{"formula": "(111) facet of CdF2", "case": "reaction Cd(acac)* + F* + Hacac(g) → Cd(acac)2* + HF(g) at a top Cd atom (originally bonded to 7 F), A = 1.50 nm² per surface cell", "xc": "r2SCAN+rVV10", "remark": "not checked against measurements", "ligand uptake energy (negative = exothermic) [eV]": 0.10}
{"formula": "Ru2Al3", "sg": "I4/mmm", "case": "B_i diffusion, in the (001) plane, along the fastest direction, B2H6 and H2 at 1 bar each, hypothetical dilute solid solution with no compound phases", "xc": "PBEsol + harmonic transition-state theory on rescaled r2SCAN geometries and vibrations", "remark": "not checked against measurements; beyond the dilute limit, so only a formal value", "base-10 logarithm of the permeability in atoms per meter per second at 400 °C": 7.9, "base-10 logarithm of the permeability in atoms per meter per second at 800 °C": 15.3}
{"formula": "boron nitride", "sg": "F-43m", "case": "C_N–C_B complex, charge 0, C3v symmetry, atom: the other of the defect's two C, with 1 C and 3 N as neighbours", "xc": "HSE06 at r2SCAN's lattice", "largest wavenumber from the one-atom partial Hessian (rest of the lattice frozen) [cm-1]": 1040}
{"formula": "ferroelectric orthorhombic hafnium dioxide", "case": "Y_Hf–Ta_Hf complex, charge -1, spin 1/2, about C1 symmetry, nucleus: O with 3 Hf at 2.13 to 2.25 Å and 1 Ta at 2.14 Å, 2.14 Å from the atom with the most spin", "xc": "PBEsol on HSE06 geometries", "remark": "the electron may be partly the host's own", "isotropic ¹⁷O HFCC [MHz]": 1.70, "¹⁷O dipolar hyperfine coupling T (A∥ = a_iso + 2T) [MHz]": -3.21, "net spin within the atom's Voronoi cell [electrons]": 0.039}
{"formula": "reaction Ir(cod)(Cp)* + O* → Ir(Cp)* + cyclo[CH(O)CH2CH2CHCHCH2CH2CH]* on Ir(100)", "case": "cod: 1,5-cyclooctadiene", "xc": "harmonic transition-state theory on r2SCAN+rVV10//rev-vdW-DF2", "remark": "the same calculation in rev-vdW-DF2 missed its lab check on barriers; the path may rise further; only an estimate, as no saddle converged", "log10(k_f/s⁻¹) at 200 °C, per site at unit coverages": -10.0, "log10(k_f/s⁻¹) at 300 °C, per site at unit coverages": -6.0, "log10(k_f/s⁻¹) at 400 °C, per site at unit coverages": -3.1, "lg(k_rev/s⁻¹) at 300 °C, site-normalised, unit coverages": -33.4}
{"formula": "a 3-atom Pd cluster on θ-TaN(0001), with a full layer of NH in the places of the next N", "case": "unreacted with the surface", "xc": "r2SCAN+rVV10", "remark": "this method missed its lab check; the program warned about an electronic state; the slab's magnetism may be an artefact; an idealized termination; the flat form isn't level", "flat-lying to heaped or upright conversion energy [eV]": -0.33}
{"formula": "chlorinated α-Al2O3(0001) (5.1 terminal Cl/nm², 5.1 bridging OH/nm²)", "case": "N atom (in C4H13N2Si; bonded to 2 C and Si) of the adsorbed product of the step O-H* + SiH(NMe2)3 → O-SiH(NMe2)2* + HNMe2, surface concentration Γ = 0.73 nm⁻²", "xc": "PBEsol ΔSCF on r2SCAN+rVV10 geometries", "remark": "its lab check passed, but had no case like this; the product may have lower forms", "binding energy E_b of the nitrogen 1s level with respect to the vacuum level of the surface without adsorbates (calibrated to one measured line) [eV]": 405.39}
{"formula": "gaseous CF3OCH3", "case": "name: methyl trifluoromethyl ether", "xc": "G0W0@ωB97X-D3(BJ)//ωB97X-D3(BJ)", "remark": "not checked against measurements", "binding energy of occupied level 9, counted from the highest, with levels of like energy grouped [eV]": 20.1, "binding energy of occupied level 10, counted from the highest, with levels of like energy grouped [eV]": 20.8, "binding energy of occupied level 11, counted from the highest, with levels of like energy grouped [eV]": 22.9, "binding energy of occupied level 12, counted from the highest, with levels of like energy grouped [eV]": 25.1, "binding energy of occupied level 13, counted from the highest, with levels of like energy grouped [eV]": 33.9, "binding energy of occupied level 14, counted from the highest, with levels of like energy grouped [eV]": 38.5}
{"formula": "layered hexagonal (held flat) ZnO with Li on 4.17% of the cation sites and B on 4.17% of the cation sites", "case": "stress-free, one quasi-random Zn44Li2B2O48 cell", "xc": "r2SCAN+rVV10", "effective coordination number of Zn": 4.1, "mean bond length around Zn [Å]": 1.998, "effective coordination number of Li": 3.5, "mean bond length around Li [Å]": 1.937, "effective coordination number of B": 3.0, "mean bond length around B [Å]": 1.418}
{"formula": "platinum dialuminide", "sg": "Fm-3m", "case": "I_i diffusion, kick-out geometry at rest (I replaces Pt, which is ejected), at the highest saddle point of 3D diffusion, nearest neighbours 4 Pt + 4 Al, Al host atoms relaxed off their sites", "xc": "r²SCAN", "lower I vibrational frequency ħω normal to the jump path in a rigid host lattice [meV]": 8, "ħω of I (stiffer of two modes perpendicular to the path, fixed host) [meV]": 22}
{"formula": "low-density amorphous InGaZnO4 (5.24 g/cm³)", "case": "In atom (neighbours O at 2.09, 2.09, 2.15, 2.15 and 2.25 Å; nearest metal Ga at 2.88 Å; 4.61 Å from the defect) at an O vacancy holding one H (charge 0; as H on metal; the missing O was bonded to 2 In and 2 Zn; nearest metals Zn at 1.8 Å, Zn at 2.0 Å, Ga at 3.3 Å, In at 3.3 Å and In at 3.4 Å)", "xc": "HSE06 on r2SCAN geometries", "remark": "not checked against measurements; a learned potential made the glass; it may ionize in a larger cell; this method's Ga and In couplings were 30 to 70% too small in two measured radicals; the isotropic part lacks core polarization; this form is never the stable one in HSE06", "isotropic hyperfine constant A_iso of ¹¹⁵In [MHz]": 119, "weakest principal hyperfine coupling to the indium-115 nucleus [MHz]": 114, "second-strongest principal hyperfine coupling to the indium-115 nucleus [MHz]": 116, "¹¹⁵In hyperfine coupling tensor principal component (largest in magnitude) [MHz]": 128}
{"formula": "H-terminated Si0.5Ge0.5(100)-(2×1) (one H per dimer atom) after addition of 4.9 HCl per nm²", "case": "recoil ejection of SiHCl2 from the surface, 2.918 eV center-of-mass recoil of SiHCl2 along the outward normal, with its Si atom 2.42 Å below the highest atom and 1 Si-Ge bond to the substrate, cell area 1.22 nm², T = 0 K, one trajectory", "xc": "r2SCAN molecular dynamics", "remark": "may be off, as the trajectory didn't conserve energy well", "potential energy change ΔV at 22.79 fs along the trajectory [eV]": 0.47, "potential energy change ΔV at 49.19 fs along the trajectory [eV]": 1.19, "potential energy change ΔV at 82.19 fs along the trajectory [eV]": 1.94, "potential energy change ΔV at 132.79 fs along the trajectory [eV]": 2.36, "potential energy change ΔV at 220.79 fs along the trajectory [eV]": 2.38, "potential energy change ΔV at 352.79 fs along the trajectory [eV]": 2.53}
{"formula": "gas-phase ligand exchange Nb((CH3)3CN)(N(CH3)2)3 + BCl3 → Nb((CH3)3CN)(N(CH3)2)2Cl + BCl2N(CH3)2", "xc": "PW6B95-D3(BJ)//ωB97X-D3(BJ)", "remark": "not checked against measurements", "reaction enthalpy ΔH_r (298 K) [kJ mol⁻¹]": -167.4}
{"formula": "Ga on Al's site near the interface of Al2O3 on cation-terminated In0.5Ga0.5As(001)", "case": "3.3 Å into the amorphous Al2O3 from interface 2, the lower cation-terminated (001) face of In0.5Ga0.5As against Al2O3, at a site bonded to 5 O, Fermi level at the VBM of In0.5Ga0.5As, against α-Ga and fcc Al", "xc": "r²SCAN", "remark": "one site in one model; includes a wider rearrangement of the stack; not checked against measurements", "defect formation energy E_f for q = 0 [eV]": 2.43}
{"formula": "polar orthorhombic (Pca21) ZrO2 with N on 1.56% of the anion sites and Cl on 1.56% of the anion sites", "case": "zero stress, Zr32O62NCl supercell, single domain, axis 1 ∥ long axis, axis 3 ∥ P (fluorite reference)", "xc": "LDA", "remark": "not checked against measurements", "C44 [GPa]": 83, "C55 [GPa]": 91, "C66 [GPa]": 126}
{"formula": "rs-Zn0.67Mg0.33O with 4.17 cation% Ca", "case": "stress-free, Zn30Mg16Ca2O48 SQS supercell, one configuration", "xc": "r²SCAN", "remark": "the same calculation in HSE06 missed its lab check", "calculated band gap (counting any defect levels) [eV]": 2.40}
{"formula": "monoclinic (P21/c) ZrO2 with Al on 3.12% of cation sites and Cl on 1.56% of anion sites", "case": "stress-free, Zr31AlO63Cl SQS supercell, one configuration", "xc": "HSE06 on r2SCAN+rVV10 geometries", "remark": "not checked against measurements", "calculated band gap (counting any defect levels) [eV]": 5.19}
{"formula": "amorphous In-Ga-Zn-O (In:Ga:Zn = 3:1:2)", "case": "Zn atom (bonded to 4 O; 3.62 Å from the defect) at interstitial H (charge -1; as H on metal; nearest metals Ga at 1.7 Å, In at 1.9 Å, In at 2.3 Å, Zn at 3.2 Å and Ga at 3.5 Å)", "xc": "LAK on r2SCAN geometries", "remark": "such values missed their lab check; a learned potential made the glass; usually not the lowest form at this charge", "QCC C_Q for Zn-67 [MHz]": -15.0}
{"formula": "reaction AlH3(N(CH3)3)* → AlH3* + N(CH3)3* on Al-terminated Al3Ta(110) precovered with 15.1 F per nm²", "case": "lateral cell area: 1.4 nm²", "xc": "optB88-vdW//rev-vdW-DF2", "remark": "the same calculation in rev-vdW-DF2 missed its lab check on clean surfaces' barriers; the layer has a lower arrangement that the search missed; the surface itself rearranges; counts from the reactant's rearranged layer; the top may be too high, as its layer is in a higher form than the reactant's; the search may have missed a lower arrangement of the layer; may include a further rebuilding of the surface; any barrier to entering the layer is left out; only an estimate, as no saddle converged", "apparent activation barrier, referenced to the gas-phase reactant [eV]": -0.76}
{"formula": "amorphous SiO2 with 4.1 F per nm²", "case": "etch step (*O)3SiF + COF2(g) → (*O)2SiF2 + *OCOF (COF2 breaking the Si-O back bond), at the Si that starts bonded to F at 1.56, O at 1.61, O at 1.62 and O at 1.64 Å, whose 1.64 Å bond breaks, 1.45 nm² cell", "xc": "r2SCAN+rVV10", "remark": "not checked against measurements; one patch of a glass that a learned potential made; one site of one small amorphous model; the surface is metastable, as it has a lower form", "E_ads = E(surface + reactant) − E(surface) − E(reactant) [eV]": -0.41, "energy of the product state with respect to the non-interacting reactants [eV]": -1.67}
{"formula": "reaction MoCp2Cl* → MoCp2* + Cl* on Mo(110)", "xc": "harmonic transition-state theory on r2SCAN+rVV10//rev-vdW-DF2", "remark": "the same calculation in rev-vdW-DF2 missed its lab check on barriers; an adsorbate's ring lies on the surface, and has nearly left its metal", "lg(k_fwd/s⁻¹) at 200 °C": 10.7, "lg(k_fwd/s⁻¹) at 300 °C": 11.0, "lg(k_fwd/s⁻¹) at 400 °C": 11.3, "lg(k_rev/s⁻¹) at 300 °C, site-normalised, unit coverages": 8.3}
{"formula": "In-Ga-O in the amorphous phase (In:Ga at. ratio 3:1)", "case": "O atom (bonded to 3 In and 1 Ga; 2.95 Å from the defect) at interstitial H (charge +1; as a hydroxyl; nearest metals Ga at 2.2 Å, In at 2.6 Å, In at 2.6 Å, In at 2.7 Å and In at 2.7 Å)", "xc": "r²SCAN", "remark": "not checked against measurements; a learned potential made the glass; without the cell's charged background, about 0.2 eV higher per unit of positive charge; with the core hole its sign may differ", "initial-state contribution to the O 1s binding energy shift from the average over O atoms in the defect-free film [eV]": 0.16, "change in the atom's initial-state O 1s binding energy on introducing the defect [eV]": 0.20}
{"formula": "reaction MoH2(cyclo[CCHCHCHCH])(Cp)* → MoH2(Cp)* + cyclo[CCHCHCHCH]* on Si-terminated Mo5Si3(110)", "xc": "harmonic transition-state theory on r2SCAN+rVV10//rev-vdW-DF2", "remark": "the same calculation in rev-vdW-DF2 missed its lab check on barriers", "lg(k_fwd/s⁻¹) at 200 °C": 8.9, "lg(k_fwd/s⁻¹) at 300 °C": 9.7, "lg(k_fwd/s⁻¹) at 400 °C": 10.2, "lg(k_rev/s⁻¹) at 300 °C, site-normalised, unit coverages": -0.3}
{"formula": "Si(OSiH3)(OH)2–OH + H2O (aqueous Si–O cleavage, SiO2 cluster model)", "case": "associative mechanism, in pure water, 3 extra water molecules treated explicitly", "xc": "ωB97M-V/SMD//B3LYP-D4", "remark": "this method missed its lab check", "relative electronic energy of the pre-reactive complex (separated reactants set to zero) [kJ mol⁻¹]": -39.5, "TS1 electronic energy relative to the free reactants (Si-O bond forms) [kJ mol⁻¹]": -6.9, "ΔE_el (separated reactants → INT1 adduct) [kJ mol⁻¹]": -10.3, "ΔE(TS2, 2 H transfers) relative to separated reactants [kJ mol⁻¹]": 20.3, "electronic energy of the adduct intermediate IM2 with respect to the separated reactants [kJ mol⁻¹]": 15.4, "ΔE‡ of TS3 for 2 H transfers, measured from the separated reactants [kJ mol⁻¹]": 22.3}